Simulation summary

[r2SCAN+rVV10] clean Ru(0001), band of the umbrella of CH3 bonded to Si (one mode per cell) at the reacting site before the step Cl* + SiMe3* → SiMe3Cl (earlier: SiMe3Cl dissociates at its bond to Cl), cell covering 1.0 square nanometres (remark: not checked against measurements): infrared intensity (per cell, field normal to the surface) = 0.1 km/mol
[r2SCAN ΔSCF on r2SCAN+rVV10 geometries] amorphous InGaZnO4 with 6.9 OH groups/nm², Si atom (in ClH2Si; bonded to 2 H and Cl, and to O of the surface) of reacted SiH2Cl2 (split into ClH2Si (on O) and Cl (on Ga)), θ = 0.86 nm⁻² (remark: its lab check passed, but had no case like this; one small patch, and a learned potential made the glass; the surface is metastable, as it has a lower form; other products may be lower): core-level Si 2p3/2 binding energy (from the vacuum level of the adsorbate-free surface, calibrated to one measured line) = 106.78 eV
[ωB97M-V//ωB97X-D3(BJ)] gas-phase reaction SiCl3(OSiH3)⁻ → SiCl3 + SiH3O⁻ (remark: not checked against measurements): dissociation energy at 0 K = 3.08 eV
[r2SCAN-D4/SMD//B3LYP-D4] aqueous cleavage of the P-O bond of PO(OH)2-OPO(OH)2 (a cluster model of phosphosilicate glass) by water (helped by H3PO4), 3 extra explicit H2O, [etchant] = 1 M, direct route, no adduct (remark: this method missed its lab check): Gibbs energy of the reactant complex relative to the separated reactants (25 °C) = -54.4 kJ/mol, Gibbs energy of the transition state relative to the separated reactants (P-O forms, P-O breaks and 2 H transfers, 25 °C) = 56.9 kJ/mol, Gibbs energy of the product complex relative to the separated reactants (25 °C) = -78.9 kJ/mol
[r2SCAN+rVV10] amorphous Ta2O5 with 4.7 OH/nm², bis(ethylcyclopentadienyl)ruthenium adsorbed on a full inhibitor layer of butylphosphonic acid (bound by BuPO3H2 + OH* → PC4H10O3* + H2O; 4.7 per nm²), cell footprint 1.27 nm² (remark: one patch of a glass that a learned potential made; the slab has a lower form): shortest distance from the molecule's H to an inhibitor's H = 2.15 Å, height of the precursor's Ru above the undisturbed layer's top heavy atom = 1.8 Å, net Bader charge of the adsorbed molecule = 0.02 e
[one-shot HSE06 on r2SCAN+rVV10 orbitals and geometries] freestanding (111) membrane of 5 cation layers taken from the rhombohedral R3 polymorph of HfO2, indexed on a 5.1 × 5.1 × 5.1 Å cell, in-plane lattice relaxed, with areas as cut, bare, faces named by its polarization as cut (remark: not checked against measurements; the film left that phase as it relaxed, and what it became depends on the search; the k-mesh can miss a band edge): ionisation energy (polarization's positive face) = 5.71 eV, ionisation energy (polarization's negative face) = 8.11 eV, electron affinity (polarization's positive face) = 1.70 eV, electron affinity (polarization's negative face) = 4.11 eV, calculated band gap (counting any surface states) = 4.00 eV
[DFT-PBEsol] (110)-twinned MnP-type NiSi with Ni replaced by Al at the twin boundary, solute concentration per unit boundary area: 1.47 nm⁻² (remark: not checked against measurements): segregation energy from the same sort of site in bulk NiSi (negative if bound) (most stable site) = -0.64 eV
[DFT-r2SCAN] Ti at the fcc Al Σ5 (310)[001] symmetric tilt GB, segregation site: most open Al, boundary area per solute atom = 1.01 nm² (remark: this method missed its lab check; may depend on the cell's size): segregation energy from a substitutional site in bulk Al (negative if bound) = 0.20 eV
[LAK on r2SCAN geometries] amorphous InGaZnO_x (In/Ga/Zn molar ratio 4/2/3), Ga atom (bonded to 4 O at 1.79 to 1.89 Å), quenched structure 1, no defects (remark: such values missed their lab check; a learned potential made the glass): quadrupole coupling C_Q of ⁷¹Ga = 15.8 MHz
[r2SCAN+rVV10] CHF3 on a-Al2O3 with 7.2 F per nm², molecular adsorbate, areal density 0.90 nm⁻² (remark: one small patch, and a learned potential made the glass; the surface is metastable, as it has a lower form): net Bader charge on the adsorbate = 0.00 e, vacuum level shift on adsorption = -0.32 eV
[PBE0-D3(BJ)//ωB97X-D3(BJ)] gas-phase dissociative electron attachment e⁻ + MoPhF5 → MoPhF4⁻ + F (remark: not checked against measurements): thermochemical threshold energy at 0 K = 0.15 eV
[transition-state theory on optB88-vdW//r2SCAN+rVV10] native oxide of Co metal (wurtzite CoO(0001) model, 5.7 bridging OH groups per nm²), reaction [C5H7O2]* + HfCl4 → Cl* + [C5H7O2]HfCl3* at a full inhibitor layer of acetylacetone (enol) (bound by Hacac + OH* → C5H7O2* + H2O; 2.8 per nm²), 1.40 nm² supercell, gas pressure 10 Pa (remark: not checked against measurements; from a constrained structure, not a true saddle; this method nearly closes the oxide's gap; with estimated vibrations): Arrhenius activation energy of the reaction from the adsorbed state (250 °C) = 0.73 eV, log10 of the rate constant of the reaction from the adsorbed state in s⁻¹ (250 °C) = 6.1, log10 of the reaction probability per collision (250 °C) = 0.0
[DFT-HSE06] free-standing monolayer 1T-ZrSe2: calculated band gap = 1.21 eV
[r2SCAN+rVV10] Ga-substituted wurtzite Al0.75Sc0.25N (50% cation-site substitution), zero stress, one Ga24Sc12Al12N48 special quasirandom structure (SQS): effective coordination number of Ga = 4.0, mean bond length of Ga = 1.955 Å, effective coordination number of Al = 4.0, mean bond length of Al = 1.901 Å, effective coordination number of Sc = 4.0, mean bond length of Sc = 2.074 Å
[DFT-r2SCAN] C in Fd-3m, Co migration by the interstitial mechanism, path: the lowest for long-range travel, charge +1 (remark: a rival form or path lies close; this method missed its lab check): migration volume (positive if pressure raises the barrier) = 1.2 Å³, slope of the migration barrier with tensile biaxial strain in the (001) plane (minimum over orientations) = -105 meV/%, slope of the migration barrier with tensile biaxial strain in the (001) plane (maximum over orientations) = 34 meV/%, slope of the migration barrier with tensile strain under uniaxial stress along [110] (minimum over orientations) = -132 meV/%, slope of the migration barrier with tensile strain under uniaxial stress along [110] (maximum over orientations) = 165 meV/%
[rev-vdW-DF2] α-cristobalite SiO2(101) surface with 4.9 single silanol groups per nm², band of the Si-O stretch of OH bonded to Si (mixed with the motion of the slab's own bonds; the higher in wavenumber of 2 such; one mode per cell) at the reacting site after the step Hf-O-H* + ZrCl4 → Hf-O-ZrCl3* + HCl (earlier: HfCl4 binds at O-H and loses Cl as HCl, then H2O replaces the grafted group's Cl with OH, releasing HCl (three times)), cell covering 1.6 square nanometres (remark: not checked against measurements; the product may have lower forms): infrared intensity (per cell, field normal to the surface) = 10 km/mol